When N2H4 adsorbed on bare TiN(111), ending in Ti (coverage 1.08 per nm², intact) is calculated with RPBE (remark: the same calculation in r2SCAN+rVV10 missed its lab check; the slab's magnetism is unchecked; at best metastable, as a reacted form is lower in r2SCAN+rVV10), the adsorption energy (negative if bound) is -1.02 eV.
When an ordered alloy with Os on 1 of 16 W sites in W (Im-3m) (neutral W15Os cell of symmetry Pm-3m, in tension along [100], other stresses relaxed) is calculated with r²SCAN, the distance between the W-W neighbours that the load stretches most (at 12.5% tensile strain) is 3.586 Å and the distance between the W-W neighbours that the load stretches most (at 15% tensile strain) is 3.650 Å.
When a nearest-neighbor Zr_{Si}–Hf_{Si} pair in α-quartz silicon dioxide (charge +1, spin 1/2, about C1 symmetry, nucleus: Si with 4 O at 1.60 to 1.62 Å, 3.28 Å from the atom with the most spin) is calculated with r2SCAN on HSE06 geometries (remark: the isotropic part lacks core polarization), the isotropic ²⁹Si hyperfine coupling a is 1.88 MHz and the axial ²⁹Si hyperfine coupling b (A∥ = a + 2b) is -0.42 MHz.
We ran G0W0@ωB97X-D3(BJ)//ωB97X-D3(BJ) on gaseous BO(OH) (name: hydroxooxoboron) and found that its binding energy of occupied level 1 (counted from the highest, with levels of like energy grouped) is 12.5 eV, its binding energy of occupied level 2 (counted from the highest, with levels of like energy grouped) is 12.8 eV, its binding energy of occupied level 3 (counted from the highest, with levels of like energy grouped) is 14.9 eV, its binding energy of occupied level 4 (counted from the highest, with levels of like energy grouped) is 15.6 eV and its binding energy of occupied level 5 (counted from the highest, with levels of like energy grouped) is 16.5 eV.
When the gas-phase abstraction reaction Al(CH3CH(CH3)O)(CH3)2 + O → Al(CH3C(CH3)O)(CH3)2 + OH is calculated with PBE0-D3(BJ)//ωB97X-D3(BJ), the reaction enthalpy at 298 K is -55.9 kJ/mol.
We ran r²SCAN on interstitial H in zinc-blende CdTe (F-43m) (charge -1) and found that its Bader charge of Cd (mean over 2 atoms 2.0 Å from the defect's centre) is 0.66 e, its Bader charge of Cd (mean over 2 atoms 3.0 Å from the defect's centre) is 0.62 e, its Bader charge of Te (one atom 3.3 Å from the defect's centre) is -0.63 e, its Bader charge of Te (mean over 4 atoms 3.4 Å from the defect's centre) is -0.59 e, its Bader charge of Te (one atom 3.5 Å from the defect's centre) is -0.59 e and its Bader charge of Te (mean over 2 atoms 5.3 Å from the defect's centre) is -0.58 e.
When Cl on Se's site next to In on Zn's site in zinc-blende ZnSe (F-43m) (charge 0, Cs symmetry, atom: the defect's Cl, with 2 Zn and 1 In as neighbours) is calculated with r²SCAN (remark: the structure may be metastable in r2SCAN), the on-site force constant (stiffest axis, with all other atoms held) is 7.27 eV/Å², the on-site force constant (middle axis, with all other atoms held) is 4.32 eV/Å² and the on-site force constant (softest axis, with all other atoms held) is 0.99 eV/Å².
We ran r2SCAN+rVV10//rev-vdW-DF2 on AlH(CH3)2I(ads) → AlH(CH3)I(ads) + CH3(ads) on η2-phase CuAl(001), Al/Cu-terminated, Miller indices referred to axes b < c < a (remark: the same calculation in rev-vdW-DF2 missed its lab check; the saddle is mainly another motion than the bond's breaking) and found that its activation barrier from the adsorbed reactant is 0.77 eV.
When P substituting for Co at the coincidence interface of Si-terminated CoSi2(111) with N-terminated wurtzite AlN(000-1) (substituting at the Co site of greatest compression, areal density one solute per 1.10 nm², 9:13 cell matching, rotation angle 13.9°, AlN in-plane strains of 0.7% and 0.7%) is calculated with r²SCAN (remark: not checked against measurements; an idealized interface, with no sites tried inside the AlN), the segregation energy from a substitutional site in bulk CoSi2 (negative if bound) is 0.79 eV.
We ran r²SCAN on an O atom (bonded to 2 Ga and 1 Zn; 3.85 Å from the defect) at an O vacancy with one H 2.1 Å away (charge -1; as H on metal; the missing O was bonded to 3 Ga; the metals nearest to the vacant site are Ga at 1.5 Å, Ga at 1.6 Å, Ga at 2.1 Å, Ga at 3.2 Å and Zn at 3.3 Å) in a-Ga-Zn-O (cation ratio Ga:Zn = 5:1) (remark: such values missed their lab check; a learned potential made the glass; metals trap two of the electrons) and found that its quadrupole coupling C_Q of ¹⁷O is -5.42 MHz and its field-gradient asymmetry η is 0.89.
When wurtzite GaN co-doped with Sr (8.33% of cation sites) and Sn (8.33% of cation sites) (zero stress, one Ga40Sr4Sn4N48 special quasirandom structure (SQS), single-domain) is calculated with HSE06 (remark: the same calculation in r2SCAN+rVV10 missed its lab check), the piezoelectric constant d33 is 3.5 pm/V, the piezoelectric constant d31 is -1.8 pm/V, the piezoelectric constant d15 is -4.1 pm/V and the piezoelectric constant d33,f of a clamped film (along c) is 2.41 pm/V.
When the product complex of the gas-phase ligand exchange Ti(N(CH3)2)2Cl2 + Si2H6 → TiH(N(CH3)2)Cl2 + CH3N(CH3)SiH2SiH3 (singlet) is calculated with PW6B95-D3(BJ)//ωB97X-D3(BJ) (remark: not checked against measurements), the enthalpy at 298 K relative to the separated reactants is 21.2 kJ/mol.
We ran r2SCAN ΔSCF on a Zn atom (neighbours O at 1.92, 1.92 and 2.07 Å; H at 1.68 Å; nearest metal Zn at 2.67 Å; 1.68 Å from the defect) at interstitial H (charge -1; as H on metal; nearest metals Zn at 1.7 Å, Zn at 1.7 Å, Zn at 3.1 Å, Zn at 3.1 Å and Zn at 3.3 Å) in amorphous oxide with a metal composition of In:Ga:Zn = 1:3:6 (remark: not checked against measurements; a learned potential made the glass; usually not the lowest form at this charge; without the cell's charged background, about 0.2 eV higher per unit of positive charge) and found that its core-level Zn 2p binding-energy shift (relative to its element's mean in the defect-free film) is -0.10 eV.
We ran r²SCAN on a Mg_{Ti} center in titanium diboride (P6/mmm) (remark: not checked against measurements; may not be converged with the cell's size) and found that its solution energy (against bulk Mg and bulk Ti) is 3.10 eV.
When Si2H6* → SiH3SiH2* + H* on the Si-terminated CoSi2(111) surface with 0.7 iPr-DAD/nm² preadsorbed (1.49 nm² cell, iPr-dad: 1,4-diisopropyl-1,4-diazabutadiene) is calculated with RPBE//rev-vdW-DF2, the reverse activation barrier from the separately adsorbed products is 1.47 eV and the energy of the transition state relative to the gas-phase reactant is 0.82 eV.
When a surface O atom (bonded to N of the adsorbate; 1.7 Å above the adsorbate-free surface's top heavy atom) beside reacted NF3 (split into NO (with O from the slab, on O) and 3 × F (on In)) on In2O3(111) (bixbyite, clean surface) (surface concentration Γ = 0.56 nm⁻²) is calculated with r2SCAN on r2SCAN+rVV10 geometries (remark: other products may be lower; less sure, as electrons probably drifted into a level that the hole pulls down), the Bader charge of O (with the core hole, counting its charge) is -0.43 e.